Simulation summary

HSE06-D3(BJ)//r²SCAN+rVV10 predicts that the reaction O-[C8H11O2Si]* + MoO2Cl2 → O-MoOCl2(O[C8H11O2Si])* at a full inhibitor layer of trimethoxy(phenyl)silane (bound by SiPh(OMe)3 + H* → SiC8H11O2* + CH4O; 2.1 per nm²), less one molecule per cell, on amorphous SiO2 with 4.1 OH per nm² (1.45 nm² cell) (remark: not checked against measurements; one patch of a glass that a learned potential made; the reference layer relaxed to a lower form; the slab has a lower form) has an E_TS − E(separated reactants) of 0.86 eV, a transition-state energy relative to the adsorbed state of 1.96 eV and a reaction energy with the products still adsorbed, referenced to the separated reactants of -0.11 eV.